First-principles data

We ran r2SCAN on La₃Ir₂Cu (Pnma) and found that its calculated band gap is 0.0 eV. When W2CuAl5 (P-4m2) is calculated with r²SCAN+rVV10, the bulk modulus is 169 GPa.